Crystal; Symmetry; Case; Method; Remark; Result
LiGdHfO4; Pnnm; -; r2SCAN+rVV10; -; atomic volume 12.4 Å3/atom
NiPd2Zn(100) slab; Fm-3m; -; r2SCAN meta-GGA; -; surface energy γ 1.55 J/m²
Sn3SiO5; Pmc21; -; r2SCAN+rVV10; -; atomic volume 15.2 Å3/atom
Y2Mn3Ru3Al2B2; Cm; -; r2SCAN meta-GGA; -; bulk modulus B 117 GPa
LiFeCr4S8; F-43m; -; r2SCAN meta-GGA; -; bulk modulus B 80 GPa
LaCoC; P42/mmc; -; DFT (PBEsol); -; formation energy from the elements -0.17 eV/atom
ScWP2; P21/c; -; r2SCAN+rVV10; -; formation energy from the elements -0.98 eV/atom
Tm5ZrMnCo9Si2; P3m1; double counting: fixed, bands: pbesol, kelvin: 600; PBEsol+DMFT at 600 K with a fixed double counting, paramagnetic; "4f levels left out; 4f moments left out"; "energy gap from paramagnetic DMFT 0.0 eV; DMFT quasiparticle mass enhancement m*/mb 1.69; γ_DMFT per f.u. 77.9 mJ/(mol K²); long-time local moment from DMFT 1.80 μ_B; instantaneous local moment (DFT+DMFT) 2.64 μ_B"
ZnGaPO; Pca21; -; r2SCAN+rVV10; -; atomic volume 16.9 Å3/atom
HfCu2; I4/mmm; spin-paired calculation; r2SCAN meta-GGA; -; formation energy from the elements -0.12 eV/atom
AuInHfO5; P4212; -; r2SCAN+rVV10; -; formation energy from the elements -2.00 eV/atom
MnOs2O6; P42/mnm; -; r2SCAN+U; -; atomic volume 10.9 Å3/atom
Na2CoAlO4; Pc; -; r2SCAN meta-GGA; -; atomic volume 12.8 Å3/atom
BaTi3Ga5; Pmma; -; r2SCAN meta-GGA; -; "mass density 5.84 g cm⁻³; energy above the convex hull of competing phases 61 meV atom⁻¹; E_coh 3.85 eV/atom; N(EF) 0.60 per eV per atom"
Cu2TcO3; C2/m; -; r2SCAN+U; -; "mass density 6.23 g cm⁻³; energy above the convex hull of competing phases 86 meV atom⁻¹"
Cd4P2I3; Pa-3; -; HSE06 under pressure (with r2SCAN's cells and pressures); -; dE_g/d ln V of the lowest direct gap (HSE06) -3.06 eV
HgBeO2; P21; -; r2SCAN+rVV10; -; magnetic moment per atom 0.00 Bohr magnetons per atom
Ba4CuO4; Cmcm; -; r2SCAN meta-GGA; -; atomic volume 20.3 Å3/atom
NaCdBi; P63mc; (11-20) surface; r2SCAN+rVV10; -; surface energy γ 0.53 J/m²
Rb3Y2(AsO4)3; C2/c; -; an optimally tuned hybrid with spin-orbit coupling; -; calculated bandgap energy 7.52 eV
CoIr2S5; Pmn21; -; r2SCAN+rVV10; -; magnetic moment per atom 0.00 Bohr magnetons per atom
PtHg(100) slab; C2/m; -; r2SCAN meta-GGA; -; work function 4.83 eV
Nb5N2; C2/c; -; r2SCAN meta-GGA; -; "mass density 8.16 g cm⁻³; E_coh 6.83 eV/atom; N(EF) 0.495 per eV per atom"
Ca3ZnCoO6; C2/c; -; PBEsol+DMFT at 600 K; -; magnetic-ion contribution to the states at the poorer edge of that gap 68 %